Computed values

[DFT-PBEsol] CaRhSiN(1 0 0) slab (P4/nmm, tetragonal), 3.9-Å-thick slab (remark: doubtful): electronic DOS in a window of about ±0.2 eV centered on the Fermi energy = 0.159 states/eV per atom
[DFT-PBEsol] La2Pd2Ge(1 0 1) slab (P4/mbm, tetragonal), 10.6-Å-thick slab: electronic DOS in a window of about ±0.2 eV centered on the Fermi energy = 0.577 states/eV per atom
[DFT (LDA)] RhPd2Cu5(1 0 0) slab (I4/mmm, tetragonal), 9.5-Å-thick slab: electronic DOS in a window of about ±0.2 eV centered on the Fermi energy = 0.945 states/eV per atom
[DFT (LDA)] VMo2(0 0 1) slab (C2/m, monoclinic), 17.4-Å-thick slab: electronic DOS in a window of about ±0.2 eV centered on the Fermi energy = 0.687 states/eV per atom
[mBEEF] YbCr2Si2 (I4/mmm), (100) surface, 7.4 Å film (remark: doubtful; 4f moments left out): electronic DOS in a window of about ±0.2 eV centered on the Fermi energy = 0.572 states/eV per atom, spin polarization ratio near the Fermi energy = -8.69 %, largest atomic spin magnetic moment = 3.134 Bohr magnetons
[r2SCAN+D3(BJ)-ATM] Hf2CuGe (P21/m, monoclinic): electronic DOS in a window of about ±0.2 eV centered on the Fermi energy = 0.698 states/eV per atom
[r2SCAN+SOC] ZrMoN2 (Pnma), (010) surface, 6.1 Å film: electronic DOS in a window of about ±0.2 eV centered on the Fermi energy = 0.437 states/eV per atom
[hybrid DFT (HSE06)] AlCu, (010) surface slab, film thickness ~8 Å, plane indexed on the ordered lattice (remark: doubtful): electronic DOS in a window of about ±0.2 eV centered on the Fermi energy = 0.298 states/eV per atom
[optPBE-vdW] IrSi(1 0 0) slab (P21/c, monoclinic), 8.4-Å-thick slab: electronic DOS in a window of about ±0.2 eV centered on the Fermi energy = 0.479 states/eV per atom
[BEEF-vdW] CdCoOS, (100) surface slab, film thickness ~11 Å, plane indexed on the ordered lattice, Pb replacing the outermost Cd atoms (remark: doubtful: the cells may differ in a second way, such as a distortion that only some of them made, so their differences needn't come from the stated change): electronic DOS in a window of about ±0.2 eV centered on the Fermi energy = 0.461 states/eV per atom, spin polarization ratio near the Fermi energy = -76.42 %, largest atomic spin magnetic moment = 2.245 Bohr magnetons
[OFR2] Y2Rh2Zn(0 1 0) slab (Immm, orthorhombic), 11.6-Å-thick slab: electronic DOS in a window of about ±0.2 eV centered on the Fermi energy = 0.539 states/eV per atom
[hybrid DFT (HSE06)] Sc3AsTe2 (C2/c), (010) surface, 18.0 Å film: electronic DOS in a window of about ±0.2 eV centered on the Fermi energy = 0.510 states/eV per atom